First-principles data

Sr2Ag3AuSb4 (space group P-4m2)
functional: r²SCAN+rVV10
V_zz at the Au nucleus: -5.27 ×10²¹ V/m²
Au-site field-gradient asymmetry parameter: 0.00

tetragonal Ca₂Ba₂P₂O (space group I4/mmm), p-type carriers
functional: HSE06 + SOC
largest ratio of power factor to scattering time at 600 K: 17 ×10¹⁰ W/(m K² s)
largest ratio of power factor to scattering time at 900 K: 35 ×10¹⁰ W/(m K² s)

P4/nmm BiOF(001) on P4/nmm TmOI(001)
functional: r²SCAN+rVV10 with HSE06 band edges
remark: 4f levels left out; this method missed its lab check
CBO (BiOF relative to TmOI): -0.68 eV

SrCa4La (space group P4/mmm)
functional: r2SCAN
average Bader charge of Ca: 0.21 e
average Bader charge of La: -1.59 e

Sr3Rh8B6 (space group Fmmm), holes
functional: r²SCAN + SOC
remark: The undoped crystal's own electrons and holes change the coefficient by 10 μV/K or more up to 10²¹ per cm³ at 300 K, up to 10²¹ at 600 K and up to 10²¹ at 900 K, and the second set's often at heavier doping and lower temperature too. Those values, of which some even have their sign reversed, hang on the overlap, and on giving electrons and holes the same relaxation time. r2SCAN can close a real gap
S (600 K, doping 1e+18 cm⁻³): 3 μV/K
S (600 K, doping 1e+19 cm⁻³): 3 μV/K

orthorhombic rubidium copper mercury chloride (Rb₂CuHgCl₅) (space group Cmc2₁)
functional: r²SCAN+rVV10
absolute value of eQV_zz/h at the mercury nucleus: 147 MHz
frequency of the uppermost Hg NQR line: 77.0 MHz

NbCuAl (space group Amm2)
functional: r2SCAN
number of electrons per f.u. not assigned to any atom: 0.09

tetragonal barium gold bismuth oxide (Ba₇AuBi₂O₂) (space group I4/mmm), Au-197 Moessbauer spectrometry
functional: r²SCAN+rVV10
nuclear quadrupole splitting of Au: 0.26 mm/s
V_zz at the Au nucleus: 2.31 ×10²¹ V/m²
Au-site field-gradient asymmetry parameter: 0.59

trigonal NbAgTeO₆ (space group P3̄1c)
functional: HSE06 + SOC
number density of carriers of each sign without doping at 900 K: 1.5e+15 cm^-3

tetragonal intermetallic LaSc₂Ag₂ (space group P4/mbm)
functional: r2SCAN
V_zz at the La nucleus: 15.1 ×10²¹ V/m²
absolute value of eQV_zz/h at the lanthanum nucleus: 75.2 MHz
frequency of the uppermost La NQR line: 16.1 MHz
V_zz at the Sc nucleus: -2.52 ×10²¹ V/m²

trigonal FeRaTeO₆ (space group P312)
functional: r²SCAN + SOC
magnetocrystalline anisotropy K: 1.19 MJ/m³
magneto-crystalline anisotropy energy E_MCA: 1.0 meV per magnetic atom
magnetic anisotropy field H_K: 9.0 T
magnetic hardness parameter κ: 3.66
upper limit of the energy product: 22 kJ/m³

cubic intermetallic MoCr₄Ir (space group F4̄3m)
functional: r2SCAN
ΔE (lowest non-altermagnetic order minus lowest altermagnetic order): 1.1 meV per magnetic atom